We ran ωB97M-V/SMD//B3LYP-D4 with no outer waters on [Ta(C6H5O)(OH)4(H2O)](aq) (octahedral, singlet, ligand bound by 1 phenolic O; ligand, in any protonation state: phenolate) and found that its Wiberg bond order from Ta to the ligand's phenolic O is 0.71, its lowest Wiberg bond order from Ta to hydroxide is 0.83, its highest Wiberg bond order from Ta to hydroxide is 0.93 and its Wiberg bond order from Ta to water is 0.27.